Calculated properties

## gaseous CH2(SiCl3)2, name: bis(trichlorosilyl)methane
G0W0@ωB97X-D3(BJ)//ωB97X-D3(BJ) results
ionisation energy of occupied level 1, counted from the highest, degenerate levels grouped: 11.8 eV
ionisation energy of occupied level 2, counted from the highest, degenerate levels grouped: 12.1 eV
ionisation energy of occupied level 3, counted from the highest, degenerate levels grouped: 12.4 eV
ionisation energy of occupied level 4, counted from the highest, degenerate levels grouped: 12.8 eV
ionisation energy of occupied level 5, counted from the highest, degenerate levels grouped: 13.1 eV
ionisation energy of occupied level 6, counted from the highest, degenerate levels grouped: 14.3 eV

## gaseous Sn(OAc)2, name: bis(acetato)tin
G0W0@ωB97X-D3(BJ)//ωB97X-D3(BJ) results
ionisation energy of occupied level 1, counted from the highest, degenerate levels grouped: 9.4 eV

## gaseous FeBr(CO), name: bromo(carbonyl)iron
G0W0@ωB97X-D3(BJ)//ωB97X-D3(BJ) results
remark: not checked against measurements
ionisation energy of occupied level 1, counted from the highest, degenerate levels grouped: 8.5 eV
ionisation energy of occupied level 2, counted from the highest, degenerate levels grouped: 9.6 eV
ionisation energy of occupied level 3, counted from the highest, degenerate levels grouped: 10.2 eV
ionisation energy of occupied level 4, counted from the highest, degenerate levels grouped: 10.4 eV
ionisation energy of occupied level 5, counted from the highest, degenerate levels grouped: 11.0 eV
ionisation energy of occupied level 6, counted from the highest, degenerate levels grouped: 11.4 eV

## gaseous GaHEt2, name: diethylhydridogallium
G0W0@ωB97X-D3(BJ)//ωB97X-D3(BJ) results
ionisation energy of occupied level 1, counted from the highest, degenerate levels grouped: 9.4 eV

## gaseous CHFBr, name: bromofluoromethyl radical
G0W0@ωB97X-D3(BJ)//ωB97X-D3(BJ) results
remark: not checked against measurements
ionisation energy of occupied level 1, counted from the highest, degenerate levels grouped: 9.2 eV
ionisation energy of occupied level 2, counted from the highest, degenerate levels grouped: 11.6 eV
ionisation energy of occupied level 3, counted from the highest, degenerate levels grouped: 12.4 eV
ionisation energy of occupied level 4, counted from the highest, degenerate levels grouped: 13.7 eV
ionisation energy of occupied level 5, counted from the highest, degenerate levels grouped: 14.0 eV
ionisation energy of occupied level 6, counted from the highest, degenerate levels grouped: 16.5 eV

## gaseous TeH(CF3), name: hydrido(trifluoromethyl)tellurium
G0W0@ωB97X-D3(BJ)//ωB97X-D3(BJ) results
ionisation energy of occupied level 1, counted from the highest, degenerate levels grouped: 9.2 eV

## gaseous GaMe2(nPr), name: dimethyl(propyl)gallium
G0W0@ωB97X-D3(BJ)//ωB97X-D3(BJ) results
ionisation energy of occupied level 1, counted from the highest, degenerate levels grouped: 9.3 eV

## gaseous GaMe(tBu), name: (tert-butyl)(methyl)gallium
G0W0@ωB97X-D3(BJ)//ωB97X-D3(BJ) results
remark: not checked against measurements
ionisation energy of occupied level 1, counted from the highest, degenerate levels grouped: 6.9 eV
ionisation energy of occupied level 2, counted from the highest, degenerate levels grouped: 8.7 eV
ionisation energy of occupied level 3, counted from the highest, degenerate levels grouped: 9.2 eV
ionisation energy of occupied level 4, counted from the highest, degenerate levels grouped: 11.8 eV
ionisation energy of occupied level 5, counted from the highest, degenerate levels grouped: 12.1 eV
ionisation energy of occupied level 6, counted from the highest, degenerate levels grouped: 12.7 eV

## gaseous SbCl2(SMe), name: dichloro(methanethiolato)antimony
G0W0@ωB97X-D3(BJ)//ωB97X-D3(BJ) results
ionisation energy of occupied level 1, counted from the highest, degenerate levels grouped: 9.7 eV

## gaseous TaCl4(NEtMe), name: tetrachloro(ethylmethylamido)tantalum
G0W0@ωB97X-D3(BJ)//ωB97X-D3(BJ) results
remark: not checked against measurements
ionisation energy of occupied level 1, counted from the highest, degenerate levels grouped: 10.0 eV
ionisation energy of occupied level 2, counted from the highest, degenerate levels grouped: 10.6 eV
ionisation energy of occupied level 3, counted from the highest, degenerate levels grouped: 11.2 eV
ionisation energy of occupied level 4, counted from the highest, degenerate levels grouped: 11.9 eV
ionisation energy of occupied level 5, counted from the highest, degenerate levels grouped: 12.1 eV
ionisation energy of occupied level 6, counted from the highest, degenerate levels grouped: 13.0 eV

## gaseous C2HF5, name: pentafluoroethane
G0W0@ωB97X-D3(BJ)//ωB97X-D3(BJ) results
ionisation energy of occupied level 1, counted from the highest, degenerate levels grouped: 13.8 eV
ionisation energy of occupied level 2, counted from the highest, degenerate levels grouped: 15.8 eV
ionisation energy of occupied level 3, counted from the highest, degenerate levels grouped: 15.9 eV
ionisation energy of occupied level 4, counted from the highest, degenerate levels grouped: 16.5 eV
ionisation energy of occupied level 5, counted from the highest, degenerate levels grouped: 16.9 eV
ionisation energy of occupied level 6, counted from the highest, degenerate levels grouped: 17.6 eV

## gaseous CoCl3, name: cobalt trichloride
G0W0@ωB97X-D3(BJ)//ωB97X-D3(BJ) results
remark: not checked against measurements
ionisation energy of occupied level 1, counted from the highest, degenerate levels grouped: 11.5 eV
ionisation energy of occupied level 2, counted from the highest, degenerate levels grouped: 11.7 eV
ionisation energy of occupied level 3, counted from the highest, degenerate levels grouped: 12.3 eV
ionisation energy of occupied level 4, counted from the highest, degenerate levels grouped: 12.3 eV
ionisation energy of occupied level 5, counted from the highest, degenerate levels grouped: 12.4 eV
ionisation energy of occupied level 6, counted from the highest, degenerate levels grouped: 12.5 eV

## gaseous InH2Me, name: dihydrido(methyl)indium
G0W0@ωB97X-D3(BJ)//ωB97X-D3(BJ) results
ionisation energy of occupied level 1, counted from the highest, degenerate levels grouped: 9.9 eV

## gaseous PdH, name: palladium monohydride
G0W0@ωB97X-D3(BJ)//ωB97X-D3(BJ) results
remark: not checked against measurements
ionisation energy of occupied level 1, counted from the highest, degenerate levels grouped: 8.3 eV
ionisation energy of occupied level 2, counted from the highest, degenerate levels grouped: 9.3 eV
ionisation energy of occupied level 3, counted from the highest, degenerate levels grouped: 9.9 eV
ionisation energy of occupied level 4, counted from the highest, degenerate levels grouped: 10.2 eV
ionisation energy of occupied level 5, counted from the highest, degenerate levels grouped: 11.6 eV
ionisation energy of occupied level 6, counted from the highest, degenerate levels grouped: 12.6 eV

## gaseous SeS2, name: selenium disulfide
G0W0@ωB97X-D3(BJ)//ωB97X-D3(BJ) results
remark: spin-contaminated
ionisation energy of occupied level 1, counted from the highest, degenerate levels grouped: 9.7 eV
ionisation energy of occupied level 2, counted from the highest, degenerate levels grouped: 9.9 eV
ionisation energy of occupied level 3, counted from the highest, degenerate levels grouped: 12.7 eV
ionisation energy of occupied level 4, counted from the highest, degenerate levels grouped: 13.1 eV
ionisation energy of occupied level 5, counted from the highest, degenerate levels grouped: 13.8 eV
ionisation energy of occupied level 6, counted from the highest, degenerate levels grouped: 18.7 eV

## gaseous InMe2(vinyl), name: dimethyl(vinyl)indium
G0W0@ωB97X-D3(BJ)//ωB97X-D3(BJ) results
ionisation energy of occupied level 1, counted from the highest, degenerate levels grouped: 9.4 eV